DFT results

With r²SCAN+rVV10, we obtain for an F atom (bonded to Xe, and to Al of the surface) of intact adsorbed XeF2 on amorphous Al2O3 with 7.2 OH groups/nm² (adsorbed at an areal density of 0.90/nm²) (remark: one small patch, and a learned potential made the glass; the surface is metastable, as it has a lower form; at best metastable, as a reacted form is lower) a bond length F-Xe of 2.13 Å, a bond length F-Al (to the surface) of 1.94 Å and a height above the adsorbate-free surface's top heavy atom of -0.2 Å.